Simulation summary

r2SCAN run on Ag3Au6Ge (P21/m) finished: E_f = 0.00 eV atom⁻¹
r2SCAN run on Ba4InGa3 (Pmm2) finished: E_f = -0.46 eV atom⁻¹
r2SCAN run on CePrSbO2 (I4mm) finished: E_f = -2.88 eV atom⁻¹
r2SCAN run on Zr5Fe4Ag (P4/mmm) finished: E_f = -0.04 eV atom⁻¹
r2SCAN+rVV10 run on MgP4O6Cl10 (P-1) finished: E_f = -1.65 eV atom⁻¹
r2SCAN+rVV10 run on Cs2AgSnCl6 (I4/mmm) finished: E_f = -1.64 eV atom⁻¹
r2SCAN run on Ti6In2CO (Fm-3m) finished: E_f = -0.94 eV atom⁻¹
r2SCAN run on Hf2ZrCu4Si4 (Immm) finished: E_f = -0.57 eV atom⁻¹
r2SCAN run on Li3Mn2NpS6 (C2/m) finished: E_f = -1.42 eV atom⁻¹
r2SCAN+rVV10 run on Fr8Br4Cl3 (C2/m) finished: E_f = -1.90 eV atom⁻¹
r2SCAN run on PtAuSb (C2/m) finished: E_f = -0.18 eV atom⁻¹
r2SCAN run on TlEuOs2O8 (C2/c) finished: E_f = -1.57 eV atom⁻¹
r2SCAN+rVV10 run on RbBeSnCl5 (C2/c) finished: E_f = -1.64 eV atom⁻¹
r2SCAN run on PtAg6Au8 (R-3) finished: E_f = -0.01 eV atom⁻¹
r2SCAN+rVV10 run on La3IrS2 (Immm) finished: E_f = -1.86 eV atom⁻¹
r2SCAN run on Li2SrZnF6 (R3) finished: E_f = -3.26 eV atom⁻¹